ordered Zr0.5Ti0.5IrAs (Pm)
functional: r2SCAN meta-GGA
mean atomic volume: 18.1 Å^3/atom